{"formula": "interstitial O in a stack of amorphous SiO2 between Ru(0001) electrodes with 1.1 more O per nm²", "case": "distance 5.8 Å to the electrode's outermost atomic plane, interface 1, in the a-SiO2 layer, 10.5×10¹³ cm⁻²", "xc": "HSE06 hybrid DFT", "remark": "one site in one model; another charge is nearly as low; includes a false magnetism of the electrode", "charge state at the electrode's Fermi level [e]": 0.00, "number of Bader electrons that the electrode gains from the defect": 0.00, "length of the O atom's shortest bond, to O [Å]": 1.45, "Bader charge of the O atom [e]": -0.84}
{"formula": "the gas-phase oxidative addition CoCp(CO) + NH3 → CoH(NH2)Cp(CO)", "xc": "ωB97X-D3(BJ)", "activation entropy at 298 K and 1 bar (from separated reactants, triplet path) [J/(mol K)]": -135.2, "zero-point contribution to the activation enthalpy (from separated reactants, triplet path) [kJ/mol]": -8.3}